DFT results

C$_2$Ge$_2$PbSi$_3$ (P3m1, no. 156), keeping the SnSi$_3$C$_2$Ge$_2$ lattice
functional: PBE
density of states N(E) averaged over approximately E$_F$ ± 0.2 eV: 0.207 states/eV per atom

Si$_4$TaTi (Pm, no. 6)
functional: vdW-DF-C09
remark: doubtful: it includes the strain energy of another functional's geometry
E$_{rel}$ (reference: P21/m ordering, 67% unlike pairs): -0.199 meV per atom